Compound  Symmetry  Case  Functional  Ionization potential (IP) [eV]
Al2InAsSb2 (11-20)  P3m1  6.6 Å thick film  GGA-PBE  4.94
AlSb  -  (110) film, t ≈ 13 Å, outermost Sb atoms replaced with P  HSE  5.34